Simulation summary

With PBEsol, we obtain for a neutral In-on-Ag antisite (site 2 of 3) in orthorhombic AuAg₅In₂ (space group Pbam) (32-atom simulation cell) a density of states within about 0.4 eV of the Fermi level of 0.289 states/eV per atom.

Calculations on RuB2 (space group Pmmn) with PBEsol yield a density of states within about 0.4 eV of the Fermi level of 0.258 states/eV per atom.